Computed values

Formula & Space group & Case & Method & Remark & Result \\
\hline
bare W(110) & - & surface W atom (bonded to 10 W, and to Br and Hf of the adsorbate; level with the adsorbate-free surface's top heavy atom; one of 4 alike) beside reacted HfBr4 (split into Br2Hf (on W) and 2 × Br (on W)), coverage 0.88 per nm² & r2SCAN+rVV10 & other products may be lower & minimum bond distance r$_{min}$(W–W) 2.69 Å; longest W–W bond 3.23 Å; W–Br(ads) bond length 2.74 Å; W–Hf(ads) bond length 2.75 Å \\
rhodium (Rh) & Fm$\bar{3}$m, no. 225 & S_i at the 1/2⟨110⟩ 60° dislocation, Burgers vector b = 1/2⟨110⟩, ξ = ⟨110⟩, glide on (111), linear defect density of 1 per 8.0 Å & PBEsol & - & nearest-neighbor distance of S in the bulk 2.12 Å; Lowdin charge of S, bulk 0.47 e \\
AlCl adlayer on the Al-terminated Al$_3$Ta(110) surface & - & 1.4 nm² surface supercell & RPBE//rev-vdW-DF2 & not checked against measurements; at best metastable in rev-vdW-DF2 & mean adsorption energy (per adsorbate, negative for favorable adsorption) at a surface density of 0.7 nm⁻² -1.16 eV; mean adsorption energy (per adsorbate, negative for favorable adsorption) at a surface density of 7.2 nm⁻² -1.46 eV; mean adsorption energy (per adsorbate, negative for favorable adsorption) at a surface density of 10.8 nm⁻² -1.16 eV; mean adsorption energy (per adsorbate, negative for favorable adsorption) at a surface density of 11.5 nm⁻² -1.02 eV \\
aqueous [TiF(H2O)5]²⁺ & - & octahedral, doublet & ωB97M-V/SMD//B3LYP-D4 with no outer waters & - & HOMO energy -9.443 eV; lowest virtual orbital energy ε$_L$ (possibly a diffuse state) 0.315 eV; ΔG$_{solv}$ (implicit solvent) -1026.8 kJ mol⁻¹; electric dipole moment with respect to the center of mass 13.45 D \\
unsupported 3-cation-layer HfO$_2$ (100) slab cleaved from the antipolar Pbca phase & - & Miller indices referred to a 10.0 × 5.2 × 5.0 Å cell, clean surface & r2SCAN+rVV10 & not checked against measurements; it may have no barrier to the lower form; only metastable & effective coordination number (ECoN) of cation layer 1 from the higher-vacuum-level surface 4.4; effective coordination number (ECoN) of cation layer 2 from the higher-vacuum-level surface 6.7; effective coordination number (ECoN) of cation layer 3 from the higher-vacuum-level surface 5.3 \\
gaseous SnH2I2⁺ & - & doublet, cation of: dihydridodiiodotin & ωB97X-D3(BJ) & - & distance from the tin centre to a ligand hydrogen atom 1.675 Å; distance from the tin centre to a ligand iodine atom 2.674 Å; H–Sn–H angle 125 deg; minimum H-Sn-I angle 111 deg; θ$_{max}$(H–Sn–I) 112 deg; I–Sn–I angle 74 deg \\
pristine RuAl(110) & - & C atom (in CO; bonded to O, and to 2 Ru of the surface) of reacted tricarbonyl(2,3-dimethylbutadiene)ruthenium (split into C8H10O2Ru (on Al and Ru) and CO (on Ru)), θ = 1.00 nm⁻² & RPBE ΔSCF on r2SCAN+rVV10 geometries & not checked against measurements; other products may be lower & shift in carbon 1s binding energy, after adding the work function of the surface without adsorbates, from that of carbon bonded to oxygen and ruthenium in Ru(dmbd)(CO)$_3$ vapor -2.75 eV \\
W–Se divacancy in freestanding monolayer 2H-WSe$_2$ & - & - & HSE06 & a charge is only barely stable; such values missed their lab check & (+/0) donor level above the valence band 0.02 eV; (+/0) donor level below the conduction band 2.06 eV; vacuum-referenced (+1/0) charge transition level -5.46 eV; (-/2-) double acceptor level above the valence band 2.02 eV; (-/2-) double acceptor level below the conduction band 0.05 eV; vacuum-referenced (-1/-2) charge transition level -3.45 eV \\